Benchmark for Hf5Si4 (P41212)

Melting point
- lab: 2320 °C, or 2593 K
- calculated, PET-MAD, by thermodynamic integration, by a universal potential: 2749 K

Lattice constant a
- lab: 7.039 Å (Zr5Si4 type)
- lab: 7.04 Å (Zr5Si4 type)
- calculated, DFT (r2SCAN): 7.038 Å

Lattice constant c
- lab: 12.83 Å (Zr5Si4 type)
- calculated, DFT (r2SCAN): 12.83 Å